## Rb2HgO2(110) surface [I4/mmm], film thickness 11.6 Å
HSE12s+SOC results
remark: doubtful: it includes the strain energy of another functional's geometry
surface energy: 0.15 J/m2

## SrCaAg(001) surface [C2/m], film thickness 21.7 Å
r²SCAN results
surface energy: 0.57 J/m2

## SrPo [Fm-3m], (001) surface, 13.5 Å film
HSE results
surface energy: 0.27 J/m2

## Pb5S2SeTe2(010) surface [Imm2], film thickness 6.2 Å
revTPSS results
remark: doubtful: it includes the strain energy of another functional's geometry
surface energy: 0.12 J/m2

## Ca2Ir2Ni(100) surface [Immm], film thickness 8.7 Å
GGA-PBEsol results
surface energy: 1.51 J/m2

## La5CS4(110) surface [I4/m], film thickness 19.3 Å
r2SCAN+SOC results
remark: doubtful: it includes the strain energy of another functional's geometry
surface energy: 0.84 J/m2

## BaMg2Si2(100) surface [I4/mmm], film thickness 6.9 Å
GGA-PBEsol results
surface energy: 1.00 J/m2

## Sc6Sb3AsSe2(010) surface [C2/m], film thickness 11.8 Å
r²SCAN results
surface energy: 0.96 J/m2

## BeZn3SeTe3 [Cm], (010) surface, 10.3 Å film
GGA-PBEsol results
surface energy: 0.30 J/m2

## ScHf4Zn5(110) surface [P4/mmm], film thickness 9.2 Å
r2SCAN+SOC results
remark: doubtful: it includes the strain energy of another functional's geometry
surface energy: 1.82 J/m2

## Rh5Ge3 [Pbam], (100) surface, 13.5 Å film
r²SCAN results
surface energy: 1.58 J/m2

## NbMo4(100) surface [I4/m], film thickness 10.6 Å
r²SCAN results
surface energy: 3.27 J/m2